DFT results

At the PBEsol level, the band of the Ge-B stretch of BH2 bonded to Ge and Si (mixed with the Si-B stretch of BH2 bonded to Ge and Si; motion of the slab's own bonds; one mode per cell) at the reacting site after the step B2H6(g) → BH3* + BH3(g) (at the two atoms of one dimer (bare Si and bare Ge)) on otherwise H-covered Si(001)-2×1 (2.4 nm² cell) (remark: the product may have lower forms) shows a mean bond length ⟨r⟩ of the stretching bonds of 2.110 Å. At the PBEsol level, the band of the N-C stretch of CH2 bonded to C and N (mixed with the N-C stretch of CH3 bonded to N; skeletal bend at Hf bonded to five N; 2 modes per cell) at the reacting site after the step N-H* + Hf(NEtMe)4 → N-Hf(NEtMe)3* + HNEtMe on α-cristobalite SiO2(101) slab bearing 4.9 NH2 per square nanometer of surface (simulation cell of 1.6 nm²) (remark: one of several forms of this termination; the product may have lower forms) shows a mean bond length ⟨r⟩ of the stretching bonds of 1.451 Å. According to rev-vdW-DF2, the band of the antisymmetric Hf-O stretch of O bonded to three Hf (mixed with the skeletal bend at Hf bonded to seven O; antisymmetric Hf-O stretch of O bonded to two Hf; one mode per cell) at the reacting site after the step (O)2HfCl2* + H2O → (O)2HfCl(OH)* + HCl (earlier: HfCl4 binds at O-H and loses Cl as HCl, then the grafted group loses Cl as HCl to another O-H) on hydroxylated monoclinic HfO2(-111), with 2.3 terminal OH and 2.3 bridging OH per nm² (1.3 nm² cell) (remark: the product may have lower forms) has a mean bond length ⟨r⟩ of the stretching bonds of 1.961 Å. At the rev-vdW-DF2 level, the band of the N-H stretch of hydrogen-bonded NH bonded to two Si (one mode per cell) at the reacting site after the step N-HfCl3* + NH3 → N-HfCl2(NH2)* + HCl (earlier: HfCl4 binds at N-H and loses Cl as HCl) on NH2/NH-terminated β-Si3N4(0001) (6.0 NH2 nm⁻², 6.0 NH nm⁻²) (simulation cell of 1.5 nm²) (remark: the product may have lower forms) shows a mean bond length ⟨r⟩ of the stretching bonds of 1.046 Å.